Simulation summary

r2SCAN run on InGaZnO4 (amorphous), Zn atom (bonded to 5 O at 1.98 to 2.15 Å), defect-free, quenched sample 6 (remark: such values missed their lab check; a learned potential made the glass) finished: C_Q(⁶⁷Zn) = 15.4 MHz, EFG asymmetry parameter η = 0.52